DFT results

We ran r2SCAN on a ZrCuSi2(100) slab (space group #129) (5.5 Å film) (remark: doubtful: it includes the strain energy of another functional's geometry) and found that its specific surface energy is 2.03 J/m².

We ran PBEsol on Ba3Ta4O12 (space group #229) and found that its Poisson's ratio νH in the Hill approximation is 0.256.

When a 2D sheet of ScSb5Se6Te3 (space group #8) (1 layer) is calculated with HSE06+D3, the ⟨dNN⟩ is 2.808 angstrom, the out-of-plane distance between the outermost atoms is 6.985 angstrom, the lattice parameter a is 4.044 angstrom and the unit-cell edge length b is 21.14 angstrom.

We ran HISS on BaSrZnAl (space group R3m) and found that its DOS within ~0.4 eV of EF is 0.761 states/eV per atom.

When a Na6MgSn2(001) slab (space group #12) (9.2 Å film) is calculated with r2SCAN+SOC (remark: doubtful: it includes the strain energy of another functional's geometry), the specific surface energy is 0.26 J/m².

When an Y2RuNi(110) slab (space group #225) (9.5 Å film) is calculated with PBEsol, the vacuum work function is 3.49 eV.

We ran PBEsol on a Ba2Si3O8(100) slab (space group #14) (12.4 Å film) and found that its ionisation energy is 5.52 eV.

We ran HISS on a Ba2RhNi(11-20) slab (space group #160) (4.2 Å film) and found that its calculated VBM–CBM gap is 0.00 eV.

When Co at the Ni position (next to 3 Ge) in ordered LaNiGe0.5Si0.5 (space group #187) (1 in 8) is calculated with HSE06, the DOS within ~0.4 eV of EF is 0.656 states/eV per atom.

When CrCoGe (space group #63) is calculated with r2SCAN, the magnetization M is 1.14 Bohr magnetons per atom.

When Mg4Hf4SbAs3 (space group Amm2) is calculated with BLYP, the DOS within ~0.4 eV of EF is 0.407 states/eV per atom.

We ran PBEsol on a LiYS2(100) slab (space group #141) (10.8 Å film) and found that its EA is 3.47 eV.